Compound  Space group  Case  Theory  Remark  Result
orthorhombic ordered Ge0.25Si0.75  Pmc21  applied [001]–[100] shear of +6.75%  Tersoff (force field)  -  lowest ω_opt(Γ) (< 0 if imaginary) 118.3 1/cm
Si3Ge5  P-43m  -0.5% biaxial strain in the (001) plane  GFN1-xTB (tight binding)  -  strain energy 0.382 meV/atom; direction-averaged in-plane stress σip (positive for tension) -0.544 GPa
tetragonal CeLi2P2  P4/nmm  -  MACE-MPA-0 (machine-learned potential)  -  lowest ω_opt(Γ) (< 0 if imaginary) 81.07 1/cm
rhombohedral LiCuH2  R-3m  relaxed from R-3m  MACE-MPA-0 (machine-learned potential)  -  energy relative to the P4/mmm phase 1.78 meV/atom
tetragonal BTaO4  I41/amd  -  LDA  -  formation energy from the elements -3.3 eV per atom
monoclinic Ga2Al5As7  C2  C2 atomic arrangement with 52% mixed pairs  PBEsol  -  V/N 23 Å³/atom
CrPCl  -  freestanding sheet, εyy = +3%, other strain components zero, y in-plane and ⊥ shortest lattice vector  HSEsol  -  highest spin magnetic moment among all atomic sites 2.898 μB
AgSn2SbBr8  P4mm  -  rev-vdW-DF2  doubtful  electronic DOS in a window of about ±0.4 eV centered on the Fermi energy 0.182 states/eV per atom